Relaxed structures from a DFT study of the gas-phase ligand exchange AlHCl2 + BH3 → AlH2Cl + BH2Cl

They can include metastable forms and fragments. Learned potentials proposed many of the starting structures.

The reactants' complex (1 Al, 1 B, 2 Cl and 4 H atoms, singlet), relaxed in ωB97X-D3(BJ):
8
pbc="F F F"
Al -0.273 -0.206 0.98
Cl 0.53 -1.864 1.923
Cl -1.609 1.056 1.931
H -0.707 -0.518 -0.669
B 0.288 0.216 -1.03
H 1.059 -0.51 -1.586
H 0.892 0.649 0.023
H -0.178 1.175 -1.571
